DFT results

Hg8SeS3Te4 in C2 / ωB97X (remark: doubtful: it includes the strain energy of another functional's geometry) / energy of mixing from Hg2SeTe and Hg2STe in the I-42d structure 1.177 meV/atom